Simulation summary

BaSb (P-6m2) by DFT (LDA) → theoretical energy gap 0.00 eV